Computed values

[DFT (PBEsol)] HfZn₂Al [P4/mmm], (111) surface: work function = 4.2 eV
[DFT (r2SCAN)] VSi₂ [F222], (001) surface: work function = 4.2 eV [lab value: VSi2 (P6222): work function = 3.2 eV (298 K)]
[DFT (r2SCAN)] RhSn [P6/mmm], (20-21) surface: work function = 4.6 eV
[r²SCAN+rVV10] Pt4Zn3Ga [Pmmm], (401) surface: work function = 5.1 eV